Simulation summary

solid Co(C13H24N2)(CH2SiMe3)2 (C13H24N2 has SMILES Cc1c(C)[n+](C(C)(C)C)[c-]n1C(C)(C)C, CH2SiMe3 has SMILES C[Si](C)(C)[CH2-]), molecular crystal, space group P21/c, 4 formula units per primitive cell / r2SCAN-D4//rev-vdW-DF2 (remark: the same calculation in rev-vdW-DF2 missed its lab check on differences between like compounds) / electronic energy change on sublimation (no vibrational terms) 142.9 kJ/mol / enthalpy of sublimation at 298 K, estimated as the static sublimation energy minus 2RT 138.0 kJ/mol / dispersion component (D4) of the static energy of sublimation 96.5 kJ/mol
the gas-phase protolysis Ru(acac)2(CO)2 + HCOOH → Ru(HCOO)(acac)(CO)2 + Hacac, Hacac: acetylacetone (enol), acac: acetylacetonate / PBE0-D3(BJ) on a saddle from the learned potential OrbMol-v2 (remark: not checked against measurements; DFT didn't confirm this saddle) / relative electronic energy ΔE of the singlet TS (separated reactants as zero) 26.4 kJ/mol
reaction MoH(Cp)* → MoH* + (Cp)* on Mo(110) / harmonic transition-state theory on optB88-vdW//rev-vdW-DF2 (remark: the same calculation in rev-vdW-DF2 missed its lab check on barriers; an adsorbate's ring lies on the surface, and has nearly left its metal) / base-10 logarithm of the forward reaction rate constant in s⁻¹ at 200 °C 8.9 / base-10 logarithm of the forward reaction rate constant in s⁻¹ at 300 °C 9.6 / base-10 logarithm of the forward reaction rate constant in s⁻¹ at 400 °C 10.1
amorphous Si2N2O, reaction Si-O + H2S → Si-SH + H-O of one molecule with one Si-O bond, at one 1.64 Å bond picked as typical, with the attacked Si bonded to 1 O and 3 N, and the leaving O to 2 Si at an angle of 114° to the bond, before the molecule comes / r2SCAN+rVV10 (remark: a learned potential made the glass) / net atomic charge on the attacked Si (Bader) 3.15 e / partial charge (Bader) on the leaving O -1.63 e